First-principles data

## covellite copper(II) sulphide, neutral S vacancy (V_S), 4e (0, 0, 0.06), S-rich environment
r2SCAN results
unrelaxed defect formation energy: 2.44 eV
change in total magnetic moment: 0.0 μB

## GaAlP2 (P-4m2), neutral Ga vacancy, Ga-rich
r2SCAN results
unrelaxed defect formation energy: 4.93 eV
change in total magnetic moment: 3 μB

## CaPtSn (Pnma, #62), neutral Sn vacancy (V_Sn), Sn-rich
r2SCAN results
unrelaxed defect formation energy: 2.70 eV
change in total magnetic moment: 0.0 μB

## HfTi7N8 (Fm-3m), neutral N vacancy, site 8c at 0.25 0.25 0.25, N-rich
r2SCAN results
unrelaxed defect formation energy: 3.20 eV
change in total magnetic moment: 0.0 μB

## antifluorite magnesium methanide, neutral Mg vacancy (V_Mg), Mg-rich
r2SCAN results
unrelaxed defect formation energy: 3.79 eV
change in total magnetic moment: 0.0 μB

## Gd2Mo4O15 (P-1), neutral O vacancy, site 2i at 0.11 0.88 0.17, O-rich
r2SCAN results
unrelaxed defect formation energy: 4.46 eV
change in total magnetic moment: 0.0 μB

## SrBi₂O₆ (P3̄1m, #162), neutral O vacancy (V_O), O-rich
r2SCAN results
unrelaxed defect formation energy: 2.48 eV
change in total magnetic moment: 0.0 μB

## stannous monofluorophosphate (SnPO₃F) (P2₁/c, #14), neutral F vacancy (V_F), F-rich
r2SCAN+rVV10 results
unrelaxed defect formation energy: 5.47 eV
change in total magnetic moment: 1 μB

## gadolinium aluminum garnet (Gd₃Al₅O₁₂), neutral Gd vacancy (V_Gd), Gd-rich
r2SCAN results
unrelaxed defect formation energy: 15.35 eV
change in total magnetic moment: 4 μB

## Ba2YGaS5 (P-1), neutral Ga vacancy, Ga-rich
r2SCAN+rVV10 results
unrelaxed defect formation energy: 6.01 eV
change in total magnetic moment: 1 μB

## Nb₅AlSb₂ (I4/mcm, #140), neutral Sb vacancy (V_Sb), Sb-rich
r2SCAN results
remark: ends as Nb on Sb's site beside a vacancy of Nb
unrelaxed defect formation energy: 4.03 eV
change in total magnetic moment: 0.0 μB

## Cr₃B₄ (Immm, #71), neutral B vacancy (V_B), B-rich chemical potentials, position 4i, (x, y, z) = (0, 0, 0.43)
r2SCAN results
unrelaxed defect formation energy: 1.71 eV
change in total magnetic moment: 0.4 μB

## CoFeRh4S8 (F-43m), neutral Fe vacancy, Fe-rich
r2SCAN results
unrelaxed defect formation energy: 1.33 eV
change in total magnetic moment: -2 μB

## SrRu₄Sb₁₂ (Im3̄, #204), neutral Sb vacancy (V_Sb), Sb-rich
r2SCAN results
unrelaxed defect formation energy: 2.90 eV
change in total magnetic moment: 0.0 μB

## dimagnesium silicate (Mg₂SiO₄) (Cmc2₁, #36), neutral O vacancy (V_O), 4a position, fractional coordinates 0, 0.25, 0.36, oxygen-rich environment
r2SCAN results
unrelaxed defect formation energy: 6.84 eV
change in total magnetic moment: 0.0 μB

## Nb₂PS₁₀ (P2₁2₁2, #18), neutral Nb vacancy (V_Nb), Wyckoff 4c, x = 0.21, y = 0.75, z = 0.43, niobium-rich
r2SCAN+rVV10 results
unrelaxed defect formation energy: 6.25 eV
change in total magnetic moment: 1 μB

## BaSb3 (C2/m), neutral Sb vacancy, site 8j at 0.14 0.22 0.8, Sb-rich
r2SCAN+rVV10 results
unrelaxed defect formation energy: 1.32 eV

## Pd₂In₃ (P3̄m1, #164), neutral Pd vacancy (V_Pd), Pd-rich
r2SCAN results
unrelaxed defect formation energy: 1.60 eV
change in total magnetic moment: 0.0 μB

## Ba₅Si₈O₂₁ (C2/c, #15), neutral Ba vacancy (V_Ba), 8f site at (0.11, 0.48, 0.44), Ba-rich conditions
r2SCAN results
unrelaxed defect formation energy: 12.46 eV
change in total magnetic moment: 2 μB

## V₈N (P4₂/mnm, #136), neutral vanadium vacancy (Vac_V), V-rich chemical potentials, position 8i, (x, y, z) = (0.11, 0.63, 0)
r2SCAN results
unrelaxed defect formation energy: 3.51 eV
change in total magnetic moment: 0.0 μB

## CaAl9ZrO15(BO3) (P63/m), neutral O vacancy, site 6h at 0.55 0.4 0.25, O-rich
r2SCAN results
unrelaxed defect formation energy: 7.23 eV
change in total magnetic moment: 0.0 μB

## ytterbium oxide chloride (YbOCl) (R3̄m, #166), neutral O vacancy (V_O), O-rich
r2SCAN+rVV10 results
unrelaxed defect formation energy: 4.80 eV
change in total magnetic moment: -2 μB

## Ba₂AgGa₃Al₄ (P4̄m2, #115), neutral Ag vacancy (V_Ag), Ag-rich
r2SCAN results
unrelaxed defect formation energy: 1.14 eV
change in total magnetic moment: 0.0 μB

## stannite Cu₂HgSnTe₄, neutral Te vacancy (V_Te), Te-rich
r2SCAN+rVV10 results
remark: ends as Hg on Te's site beside a vacancy of Hg
unrelaxed defect formation energy: 2.79 eV
change in total magnetic moment: 0.0 μB

## Sb₄Se₃S₃ (Pmc2₁, #26), neutral S vacancy (V_S), 2b lattice site, (x, y, z) = (0.5, 0.45, 0.27), S-rich chemical potential limit
r2SCAN+rVV10 results
unrelaxed defect formation energy: 2.14 eV
change in total magnetic moment: 0.0 μB

## Ca₃Fe₂O₇ (Cmc2₁, #36), neutral Fe vacancy (V_Fe), Fe-rich
r2SCAN+U results
unrelaxed defect formation energy: 8.49 eV
change in total magnetic moment: -6 μB

## ScMnAl (Imma, #74), neutral Sc vacancy (V_Sc), Sc-rich
r2SCAN results
unrelaxed defect formation energy: 3.17 eV
change in total magnetic moment: 0.0 μB

## MgTi₃N₄ (Cmmm, #65), neutral N vacancy (V_N), N-rich chemical potentials, position 4i, (x, y, z) = (0, 0.25, 0)
r2SCAN results
unrelaxed defect formation energy: 3.66 eV
change in total magnetic moment: 0.0 μB

## Sc₂WO₆ (P4₂/mnm, #136), neutral Sc vacancy (V_Sc), Sc-rich
r2SCAN results
unrelaxed defect formation energy: 15.65 eV
change in total magnetic moment: 1 μB

## trinickel phosphide (Ni₃P) (I4̄, #82), neutral P vacancy (V_P), P-rich
r2SCAN results
unrelaxed defect formation energy: 3.37 eV
change in total magnetic moment: 0.0 μB

## chalcopyrite silver selenogallate, neutral Ga vacancy (V_Ga), Ga-rich
r2SCAN results
unrelaxed defect formation energy: 4.39 eV

## SrPd₂P₄ (Fddd, #70), neutral Pd vacancy (V_Pd), Pd-rich
r2SCAN results
unrelaxed defect formation energy: 1.48 eV
change in total magnetic moment: 0.0 μB